Calculations on La₂MgAs₂ (P4/mbm) with r2SCAN+rVV10 yield a mean Bader charge (La) of 1.45 e, a mean Bader charge (Mg) of 0.82 e and a mean Bader charge (As) of -1.86 e. With r2SCAN+U, we obtain for Cs2AlPu3O12 (C2/m) a mean Bader charge (Cs) of 0.91 e, a mean Bader charge (Al) of 2.60 e, a mean Bader charge (Pu) of 2.76 e and a mean Bader charge (O) of -1.06 e. Calculations on SrAgAlF₆ (P-31c) with r²SCAN yield a mean Bader charge (Ag) of 0.81 e, a mean Bader charge (Sr) of 1.75 e, a mean Bader charge (Al) of 2.63 e and a mean Bader charge (F) of -0.87 e. Calculations on Cs₃Cu₂I₅ (Pnma) with r2SCAN+rVV10 yield a mean Bader charge (Cs) of 0.82 e, a mean Bader charge (Cu) of 0.32 e and a mean Bader charge (I) of -0.62 e.